formula & system & functional & remark & Zn 2p3/2 core-level binding energy (CLBE, from the surface's pre-adsorption vacuum level, aligned to one measured peak) [eV] \\
\hline
fluorinated wurtzite ZnO(10-10), with 11.9 F per nm² & surface Zn atom (bonded to O and 2 F, and to O of the adsorbate; 0.9 Å below the adsorbate-free surface's top heavy atom; one of 2 alike) beside reacted acetylacetone (enol) (split into C5H7O2 (on Zn) and H (on O)), coverage 0.75 per nm² & r²SCAN ΔSCF on r²SCAN+rVV10 geometries & its lab check passed, but had no case like this; the surface is metastable, as it has a lower form; its calibration, in a metal, may not carry over; other products may be lower & 1027.88 \\